{"formula": "Al3Os2Ca", "sg": "P4/mmm", "xc": "HSE06", "N(E) within ~0.2 eV of E_F [states/eV per atom]": 0.377, "Voigt–Reuss–Hill shear modulus [GPa]": 83.84, "isotropic Young's modulus in the Voigt–Reuss–Hill (VRH) scheme [GPa]": 204.1, "c11 [GPa]": 272.8, "c12 [GPa]": 76.78, "c13 [GPa]": 73.02}